According to a fit to the RPA's screening (on r2SCAN's bands), LiInS2 (Pm) has a screening parameter μ of 1.19 Å⁻¹. At the a fit to the RPA's screening (on r2SCAN's bands) level, Si2O3(SO4) (P41212) shows a screening parameter μ of 1.33 Å⁻¹. According to a fit to the RPA's screening (on r2SCAN's bands), monoclinic strontium magnesium hydride Sr₂Mg₃H₁₀ (C2/m, monoclinic) has a screening parameter μ of 1.21 Å⁻¹. According to a fit to the RPA's screening (on r2SCAN's bands), monoclinic BiSiS₃ (P2₁/c, monoclinic) has a screening parameter μ of 1.24 Å⁻¹. At the a fit to the RPA's screening (on r2SCAN's bands) level, rhombohedral cesium gold sulfide CsAu₃S₂ (R3̄m, rhombohedral) shows a screening parameter μ of 1.16 Å⁻¹. At the a fit to the RPA's screening (on r2SCAN's bands) level, Rb5S2Cl (P21/c) shows a screening parameter μ of 1.17 Å⁻¹. At the a fit to the RPA's screening (on r2SCAN's bands) level, monoclinic Ca₃(CN₂)Te₂ (C2/m, monoclinic) shows a screening parameter μ of 1.23 Å⁻¹. At the a fit to the RPA's screening (on r2SCAN's bands) level, monoclinic Y₂O₃ (C2/m, monoclinic) shows a screening parameter μ of 1.43 Å⁻¹. At the a fit to the RPA's screening (on r2SCAN's bands) level, CsSr2Br5 (I4/mcm) shows a screening parameter μ of 1.22 Å⁻¹. At the a fit to the RPA's screening (on r2SCAN's bands) level, trigonal TeO₂ (P3₁21, trigonal) shows a screening parameter μ of 1.31 Å⁻¹. At the a fit to the RPA's screening (on r2SCAN's bands) level, Cs₂SnI₆ double perovskite shows a screening parameter μ of 1.13 Å⁻¹. According to a fit to the RPA's screening (on r2SCAN's bands), dolomite-type MgCd(CO₃)₂ has a screening parameter μ of 1.49 Å⁻¹.